At the ωB97M-V with measured sublimation enthalpies level, the reaction 1/3 [CuCl]3(g) + 1/2 HCHO(g) → Cu(s) + 1/2 CO(g) + HCl(g) (remark: this method missed its lab check) shows a reaction enthalpy at 298 K of -0.04 eV.

At the DFT-HSE06 level, Co incorporated on the Ti sublattice in anatase TiO2 (charge +2, spin 3/2, about C1 symmetry, nucleus: Ti with 6 O at 1.86 to 2.32 Å, 3.13 Å from the atom with the most spin) (remark: hardly checked against measurements for such a metal; a lower, rearranged state exists) shows a smallest-magnitude principal value of the ⁴⁷Ti hyperfine tensor of 0.82 MHz, a principal titanium-47 hyperfine parameter of intermediate magnitude of 1.03 MHz, a principal titanium-47 hyperfine parameter of greatest magnitude of 1.10 MHz and a core contribution to A_iso(⁴⁷Ti) of -0.25 MHz.

At the rev-vdW-DF2 level, atomic Cl adsorbed on Si-terminated NbSi2(10-12) precovered with 5.2 Cl per nm² (1.53 nm² cell) (remark: this method missed its lab check on clean surfaces) shows an adsorption energy (negative values indicate binding) of -3.47 eV and a change in adsorption energy relative to the clean surface (positive = weaker binding) of 0.26 eV.

According to optB88-vdW//rev-vdW-DF2, the reaction CH3CH2C* → CH3CHC* + H* on Al-terminated Ni2Al3(10-11) (remark: the same calculation in rev-vdW-DF2 missed its lab check) has an intrinsic activation energy of the surface step, from the adsorbed reactant of 1.10 eV.

According to PBEsol ΔSCF on r²SCAN+rVV10 geometries, a surface Zn atom (bonded to 4 O; 1.3 Å below the adsorbate-free surface's top heavy atom) beside intact adsorbed SiMe3(NMe2) on hydroxylated w-ZnO(0001) with a bridging OH coverage of 5.6 nm⁻² (coverage 0.92 per nm²) (remark: its lab check passed, but had no case like this; the slab has an unscreened polarization field; the slab's own field lowers the top's lines by roughly 0.2 eV against the substrate's; its calibration, in a metal, may not carry over; a bond of the surface opens) has an EB(Zn 2p3/2) (adsorbate-free surface E_vac = 0, calibrated to one experimental line) of 1024.30 eV.

At the DFT-r2SCAN level, an In atom (with a share of the trapped electrons; neighbours O at 2.11, 2.17, 2.21 and 2.54 Å; nearest metal Zn at 2.73 Å; 1.75 Å from the defect) at an O vacancy with one H 3.2 Å away (charge -1; as H on metal; the missing O was bonded to 3 In and 1 Ga; the metals nearest to the vacant site are Zn at 1.4 Å, In at 1.8 Å, In at 2.3 Å, Ga at 3.0 Å and Ga at 3.5 Å) in low-density amorphous structure of InGaZnO4 at 5.53 grams per cubic centimetre (remark: a learned potential made the glass; metals trap two of the electrons, and in HSE06 such forms are almost never as stable as charge +1; includes a lasting rearrangement of the glass) shows an increase in s-electron count within the atomic sphere relative to the same atom without the defect of 0.13.

According to r²SCAN+rVV10, a gain peak (mostly the O-H stretch of OH bonded to Hf and Zr) in the infrared difference spectrum (after less before, reacting groups only, field normal to the surface, 20 cm-1 line width) of the step O-H* + ZrCl4 → O-ZrCl3* + HCl on (-111) facet of monoclinic HfO2 hydroxylated to 2.3 terminal and 2.3 bridging OH sites per nm² (1.3 nm² cell) (remark: such values missed their lab check in r2SCAN+rVV10; the product may have lower forms) has a wave number (harmonic) of 3779 cm⁻¹.

According to ωB97M-V//r²SCAN+rVV10, the ligand transfer F* + AlH(CH3)2 → H* + AlF(CH3)2, which hands H to a top Hf atom (originally bonded to 6 F) on (100) facet of HfF4 (1.52 nm² cell) (remark: not checked against measurements) has a ΔE_ads before reaction (negative if bound) of -1.83 eV, a net reaction energy including product desorption, relative to the separated reactants of 0.38 eV, a final-state energy before desorption, relative to the separated reactants of -1.68 eV and an energy to desorb the gaseous product of 2.06 eV.

At the r²SCAN+rVV10 level, the reaction Hf-O + HBr → Hf-Br + H-O of one molecule with one Hf-O bond in amorphous Hf2Si2O5N2 network (at one 2.01 Å bond picked for a low transition state, with the attacked Hf bonded to 5 O and 1 N, and the leaving O to 1 Si and 2 Hf at angles of 94° and 162° to the bond, in the product) (remark: a learned potential made the glass; other bonds change too; the molecule falls apart with no barrier) shows a Bader effective charge of the Hf being attacked of 2.58 e, a Bader charge q(O) of the leaving atom of -1.47 e, a q_Bader(Br of the molecule) of -0.61 e and an AIM charge on the hydrogen atom being transferred of 0.65 e.

At the transition-state theory on r²SCAN+rVV10 level, the reaction Ge2H6(g) → Ge2H5* + H* (dissociative adsorption) at the two atoms of the upper terrace's last dimer (bare Si and bare Si) on otherwise hydrogen-terminated Si(001) 2x1 surface with rebonded SB-type steps (4.73 nm² cell) (remark: this method missed its lab check on barriers) shows a log10 of the surface reaction rate constant in s⁻¹, starting from the adsorbed state, at 800 °C of 11.5 and a log10 of the surface reaction rate constant in s⁻¹, starting from the adsorbed state, at 1000 °C of 11.6.

At the rev-vdW-DF2 level, the reaction Ni(EtCp)2(g) + Si2H6(g) → NiSi2(s) + 2 cyclo[C(CHCH3)CHCHCHCH](g) + 4 H2(g) (remark: this method missed its lab check, putting depositions too far uphill) shows a reaction energy without zero-point or thermal corrections of -0.11 eV, a thermodynamic driving force as ΔG of reaction at 200 °C, each gas at 1 bar of -2.80 eV, a thermodynamic driving force as ΔG of reaction at 300 °C, each gas at 1 bar of -3.28 eV and a thermodynamic driving force as ΔG of reaction at 400 °C, each gas at 1 bar of -3.76 eV.

According to DFT-r2SCAN, cleavage through a sheet of Ta on Ru sites in the (0001) plane of Ru (P63/mmc, no. 194) (5.26 Ta per nm² or 1 per 3 primitive cells of the plane, neutral cell, cut between atomic planes 2.13 Å apart) has an unrelaxed E_sep (opening δ = 0.25 Å) of 0.449 J/m^2, an unrelaxed E_sep (opening δ = 0.45 Å) of 1.140 J/m^2, an unrelaxed E_sep (opening δ = 0.56 Å) of 1.556 J/m^2, an unrelaxed E_sep (opening δ = 0.65 Å) of 1.897 J/m^2, an unrelaxed E_sep (opening δ = 0.9 Å) of 2.792 J/m^2 and an unrelaxed E_sep (opening δ = 1.4 Å) of 4.153 J/m^2.

At the DFT-r2SCAN level, an additional Cl atom in a-Ti37Al27C36 (in one cell, at the most stable site, with nearby atoms Ti 2.46, Ti 2.54, Ti 2.57, Ti 2.75, Ti 2.95 Å away) (remark: a most stable site has a host atom moved to another place, and a lower one may have been missed; a learned potential made the glass) shows a chlorine vibrational wavenumber in the fixed host (lowest of three modes) of 213 cm⁻¹, a Cl local vibrational mode (LVM) frequency (middle of three, fixed host) of 231 cm⁻¹ and a chlorine vibrational wavenumber in the fixed host (highest of three modes) of 259 cm⁻¹.

At the DFT-r2SCAN level, an O atom (bonded to 3 In; to 3 In and 1 Ga without the defect; 2.65 Å from the defect) at an O vacancy (charge +2; the missing O was bonded to 4 In; nearest metals In at 2.3 Å, In at 2.4 Å, In at 2.6 Å, In at 2.7 Å and Ga at 3.3 Å) in amorphous InGaZnO_x (In/Ga/Zn molar ratio 3/2/1) (remark: not checked against measurements; a learned potential made the glass; the structure isn't a minimum in HSE06; without the cell's charged background, about 0.2 eV higher per unit of positive charge; with the core hole its sign may differ) shows an initial-state O 1s core-level binding energy shift relative to the O average in the defect-free film of 0.28 eV and an initial-state ΔBE(O 1s) vs. the same atom without the defect of 0.17 eV.

At the r²SCAN+rVV10 level, planar-constrained hexagonal h-AlN with 16.7% of the cations replaced by Mg and 16.7% by Ti (clamped to the wurtzite phase's (0001) plane at +3% biaxial strain, one quasi-random Al32Mg8Ti8N48 cell) (remark: not checked against measurements) shows an energy relative to the wz film of 67.9 meV per formula unit.

According to DFT-r2SCAN, substitutional Co at the Ni site of the Σ5 (210)[001] symmetric tilt grain boundary in CsCl-type NiAl (substituting on the most compressed Ni site, one solute atom per 0.73 nm²) (remark: not checked against measurements) has a segregation energy relative to a substitutional site in bulk NiAl (negative = favorable segregation) of 0.14 eV.

According to DFT-HSE06, interstitial S in wurtzite BeO (P63mc) (in the lowest form on its migration path) (remark: not checked against measurements) has a lowest principal value of the defect elastic dipole, q = -2, Fermi energy at the valence-band maximum (expansion positive) of 41.6 eV, a middle of the three eigenvalues of the elastic dipole P, charge state q = -2, Fermi level pinned at the VBM, P > 0 for expansion of 42.6 eV and a maximum eigenvalue of the elastic dipole tensor Pij for q = -2 and EF = E_VBM (positive = expansive) of 50.1 eV.

According to r²SCAN+rVV10, a Zr atom (in C7H12NZr; bonded to H, N and 5 C, and to 2 O of the surface) of the adsorbed product of the step O-Zr(C5H5)(NMe2)2* → O-ZrH(C5H5)(NMe2)* + MeN=CH2 (earlier: ZrCp(NMe2)3 binds at O-H and loses NMe2 as HNMe2) on hydroxylated monoclinic ZrO2(-111), with 4.5 bridging OH per nm² (coverage 0.75 per nm²) (remark: the product may have lower forms) has a bonded Zr–H distance of 1.95 angstrom, a bonded Zr–N distance of 2.21 angstrom, a d_min(Zr–C) of 2.55 angstrom, a longest Zr–C bond length of 2.59 angstrom, a minimum adsorbate–substrate bond length d(Zr–O) of 1.93 angstrom and a longest Zr–O bond length to the surface of 2.14 angstrom.

At the HSE06 + one-dimensional multiphonon theory level, Mg on Sc's site in cubic Sc2O3 (Ia-3) (on the Sc site with 6 O neighbours at a mean 2.12 Å, net spin 1 μB at charge 0 and 0 μB at charge -1, in a metastable form at charge 0) (remark: the same atoms are lower as another defect; from an extrapolated curve; near or past the s-wave limit, so it only shows fast capture; such values missed their lab check badly, and real capture can be far faster) shows a hole capture cross section by direct multiphonon emission at 300 K for the defect in charge state -1 of 4e-14 cm², a hole capture cross section by direct multiphonon emission at 150 K for the defect in charge state -1 of 5.8e-14 cm², a hole capture cross section by direct multiphonon emission at 450 K for the defect in charge state -1 of 3.5e-14 cm², a nonradiative hole capture coefficient at 300 K, direct multiphonon emission, for a centre initially in charge state -1 of 1.8e-07 cm³/s and an activation energy of the hole capture cross section near 300 K for charge state -1 of -0.01 eV.

According to DFT-HSE06, a doubly H-occupied O vacancy in amorphous indium gallium oxide (In/Ga = 1/5) (remark: a learned potential made the glass; not checked against measurements; the RPA puts such levels lower in energy) has a standard deviation of the (+2/0) charge transition level over sites of 0.21 eV and a standard deviation over sites of the transition level ε(+2/0), including any exothermic hop at each charge of 0.24 eV.

According to LAK on r²SCAN geometries, R3m InGaZnO4 with 11.1% of the Zn atoms replaced by P (1.4×10²¹ cm⁻³) (crystal with Ga and Zn in separate layers, periodic array of neutral dopants, at the undoped r2SCAN lattice, site symmetry m, no spin-orbit coupling) (remark: the same calculation in HSE06 missed its lab check; the host is distorted throughout the cell; another form is close in energy, and other methods may prefer it) has an increase in the optical gap ΔEg,opt (undoped host, rigid bands, equal electron density) of 1.323 eV, an optical effective mass m*_opt from rigidly filling the undoped host's conduction band with as many electrons of 0.466 m0 and an unscreened intraband plasma energy ħω_p of the dopant-free host with the Fermi level rigidly shifted to the same electron density of 2.01 eV.

At the r²SCAN with semicore states level, the 108 O atoms in amorphous Ga2O3 (defect-free, quenched sample 6) (remark: such values missed their lab check; a learned potential made the glass) shows a ¹⁷O C_Q magnitude averaged over all sites of 5.17 MHz, an average magnitude of C_Q(¹⁷O) for the 4 O atoms bonded to 2 metals of 5.21 MHz, an average magnitude of C_Q(¹⁷O) for the 97 O atoms bonded to 3 metals of 5.35 MHz and an average magnitude of C_Q(¹⁷O) for the 7 O atoms bonded to 4 metals of 2.68 MHz.

According to DFT-HSE06, P on Si's site next to Ti on Hf's site in HfSiO4 (I41/amd) (charge -3, spin 1, about C1 symmetry, nucleus: Si with 4 O at 1.65 to 1.74 Å and 1 P at 2.33 Å, 3.53 Å from the atom with the most spin) (remark: the isotropic part lacks core polarization) has a ²⁹Si principal hyperfine coupling constant (smallest in magnitude) of -4.87 MHz, a ²⁹Si principal hyperfine coupling constant (intermediate in magnitude) of -5.48 MHz and a ²⁹Si principal hyperfine coupling constant of largest magnitude of -6.26 MHz.

At the r²SCAN with semicore states level, a Ga atom (bonded to 5 O at 1.89 to 2.03 Å) in amorphous InGaZnO_x (In/Ga/Zn molar ratio 2/1/3) (defect-free, quenched sample 4) (remark: such values missed their lab check; a learned potential made the glass) shows a ⁷¹Ga NMR quadrupolar coupling parameter C_Q of 23.7 MHz.

At the rev-vdW-DF2 level, the band of the C-H stretch of CH bonded to two C and Hf (5 modes per cell) at the reacting site before the step O-Hf(C5H5)(OH)2* + H2O → O-Hf(OH)3* + CpH (earlier: HfCp(NMe2)3 binds at O-H and loses NMe2 as HNMe2, then H2O replaces the grafted group's NMe2 with OH, releasing HNMe2 (twice)) on low-cristobalite SiO2(101) (single-silanol coverage: 4.9 nm⁻²) (1.6 nm² cell) shows a mean bond distance of the stretching bonds of 1.090 angstrom.

At the DFT-r2SCAN level, Mg incorporated on the Ti sublattice in Ti2AlC (P63/mmc, no. 194) shows a partial charge on magnesium from Bader analysis of 1.62 e, a μ(Mg) of 0 Bohr magnetons, a trace of the relaxation volume tensor of 3.5 Å^3, a shortest Mg-C interatomic distance of 2.24 angstrom and a shortest Mg-Al interatomic distance of 2.89 angstrom.

At the r²SCAN ΔSCF on r²SCAN+rVV10 geometries level, a surface Al atom (bonded to 3 N and F; 1.8 Å below the adsorbate-free surface's top heavy atom) beside intact adsorbed HCl on AlN(0001) slab with three F adatoms per four first-layer Al atoms (coverage 1.00 per nm²) (remark: its lab check passed, but had no case like this; the slab has an unscreened polarization field; at best metastable, as a reacted form is lower; a bond of the surface opens) shows a screening component of the substrate-referenced aluminum 2p3/2 binding-energy shift of 0.27 eV.

According to PBEsol ΔSCF on HSE06 geometries, an O atom (bonded to 1 Ga at 1.97 Å, 1 Zn at 2.09 Å and 2 In at 2.11 to 2.45 Å; 1.2 Å from the defect's centre; 6.8 Å into the amorphous InGaZnO4 from the other interface) at an O vacancy (charge +2; 6.4 Å into the amorphous InGaZnO4 from the interface) in a stack of a-Al2O3/a-InGaZnO4 stack (remark: atoms' shifts narrowly missed their lab check; one small model of the interface; includes a wider rearrangement of the stack; atoms move off their sites; the defect has rebonded away from its first site) has a ΔEB(O 1s) relative to the same atom in the defect-free system of 1.04 eV, an O 1s ΔBE, initial-state part (with defect minus without, same atom) of 1.24 eV and a final-state component of the O 1s CLS vs. the same atom in the defect-free cell of -0.20 eV.

According to r²SCAN+rVV10 on rev-vdW-DF2 geometries, an ordered monolayer of the alcohol C8H18O (R-OH → RO* + ½ H2, R = octyl) on clean tantalum (110) surface (remark: this kind of calculation missed its lab check) has a surface coverage that minimizes the energy per molecule (out of 3.72, 4.35 and 5.21) of 3.72 molecules/nm².

According to HSE06 on r²SCAN geometries, an O atom (neighbours In at 2.14 Å (which has 5 O), In at 2.15 Å (3 O), Zn at 2.19 Å (5 O), In at 2.34 Å (6 O); 3.02 Å from the defect) at an O vacancy holding one H (charge 0; as H on metal; the missing O was bonded to 4 In; nearest metals In at 1.8 Å, In at 2.4 Å, In at 2.7 Å, In at 2.7 Å and Zn at 3.4 Å) in amorphous In-Zn oxide (In:Zn = 5:1) (remark: a learned potential made the glass; it may ionize in a larger cell; this form is never the stable one in HSE06) has a spin-up minus spin-down s-electron count in the atomic PAW sphere of 0.004 electrons and a p component of the local spin magnetization in the PAW sphere of 0.042 electrons.

At the PBEsol ΔSCF on r²SCAN geometries level, Si incorporated on the B sublattice neighboring a B vacancy in BN (F-43m, no. 216) (charge -2, atom: N with 3 B at 1.46 Å, 1.7 Å from the defect) (remark: such values missed their lab check) shows an EB(N 1s) − EB(N 1s, perfect crystal) of -3.69 eV.

According to optB88-vdW//rev-vdW-DF2, AlH(CH3)2* on Al-terminated θ-CuAl2(001) with 6.8 I* per nm² already present (1.46 nm² cell) (remark: the same calculation in rev-vdW-DF2 missed its lab check on clean surfaces; the surface itself rearranges; an adsorbed state may be short-lived) has an adsorption energy (negative values indicate binding) of -1.19 eV.